In2GaN3 [P31m, No. 157], neutral Ga vacancy, 36-atom supercell by GGA-PBEsol (remark: doubtful: the moment doesn't fit the electron count, so bands are partly filled on this k-mesh) -> R(589 nm) 19.03 %, refractive index n (λ = 589 nm) 2.385, imaginary refractive index (589 nm) 0.569, refractive index n (λ = 193 nm) 2.129, imaginary refractive index (193 nm) 1.194
Pt2BiSbAs2 [P21, No. 4] by MN15-L -> R(589 nm) 57.00 %, imaginary refractive index (589 nm) 3.297, refractive index n (λ = 193 nm) 1.403, imaginary refractive index (193 nm) 2.303
SiO2 [Ibam, No. 72], substitutional Cd on the Si site (site 2 of 2), doped with 16.7% cadmium by r²SCAN -> R(589 nm) 7.517 %, refractive index n (λ = 589 nm) 1.595, imaginary refractive index (589 nm) 0.406, refractive index n (λ = 193 nm) 1.613, imaginary refractive index (193 nm) 0.209
Ta2NbMoB4 [Amm2, No. 38], neutral B vacancy (site 1 of 3), 24-atom supercell by GGA-PBEsol -> R(589 nm) 52.91 %, refractive index n (λ = 589 nm) 3.266, imaginary refractive index (589 nm) 3.089, refractive index n (λ = 193 nm) 1.896, imaginary refractive index (193 nm) 2.258
Nb5Ru [Cmmm] by DFT-LDA -> R(589 nm) 69.14 %, refractive index n (λ = 589 nm) 3.054, imaginary refractive index (589 nm) 4.811, refractive index n (λ = 193 nm) 0.914, imaginary refractive index (193 nm) 2.882
Co10CuNi [Cm, No. 8] by r²SCAN -> R(589 nm) 67.92 %, refractive index n (λ = 589 nm) 3.290, refractive index n (λ = 193 nm) 1.258
Al3PAs2 [I-4m2, No. 119], neutral interstitial P, 30-atom supercell by GGA-PBEsol (remark: doubtful) -> R(589 nm) 34.56 %, refractive index n (λ = 589 nm) 3.800, imaginary refractive index (589 nm) 0.432, refractive index n (λ = 193 nm) 1.141, imaginary refractive index (193 nm) 2.640
AlB2-type YB2 [P6/mmm], Ta substituting for Y, 1 in 8 by mBEEF -> R(589 nm) 34.24 %, refractive index n (λ = 589 nm) 2.897, imaginary refractive index (589 nm) 1.560, refractive index n (λ = 193 nm) 2.208, imaginary refractive index (193 nm) 1.542
cubic Laves phase NbCo2 by GGA-PBEsol (remark: doubtful: two programs disagree under PBEsol) -> R(589 nm) 54.97 %, imaginary refractive index (589 nm) 3.241, imaginary refractive index (193 nm) 2.398
SrCaIr4In4 [Cmmm, No. 65] by GGA-PBEsol -> R(589 nm) 55.72 %, refractive index n (λ = 589 nm) 2.635, imaginary refractive index (589 nm) 3.254, refractive index n (λ = 193 nm) 1.385, imaginary refractive index (193 nm) 1.715
coloradoite (HgTe), substitutional Sb on the Hg site, doped with 25% antimony by r²SCAN -> R(589 nm) 39.63 %, imaginary refractive index (193 nm) 1.757
Ir5Au [P2/m] by GGA-PBEsol -> R(589 nm) 76.58 %, refractive index n (λ = 589 nm) 2.641, refractive index n (λ = 193 nm) 1.077
TiAu4Zn3 [Cmmm] by GGA-PBEsol -> R(589 nm) 63.20 %, refractive index n (λ = 589 nm) 2.759, imaginary refractive index (589 nm) 3.983, refractive index n (λ = 193 nm) 1.204, imaginary refractive index (193 nm) 1.786
Cr2NiCN [Cmc21, No. 36] by GGA-PBEsol -> R(589 nm) 56.19 %, refractive index n (λ = 589 nm) 3.664, imaginary refractive index (589 nm) 3.421, refractive index n (λ = 193 nm) 1.756, imaginary refractive index (193 nm) 2.299
Hf2AlGa5 [Cmmm] by GGA-PBEsol -> R(589 nm) 57.45 %, refractive index n (λ = 589 nm) 5.577, imaginary refractive index (589 nm) 3.027, refractive index n (λ = 193 nm) 1.002, imaginary refractive index (193 nm) 2.829
Ag3Sc2AlO6 [C2/m] by HSE06+BSE -> R(589 nm) 18.32 %, refractive index n (λ = 589 nm) 2.496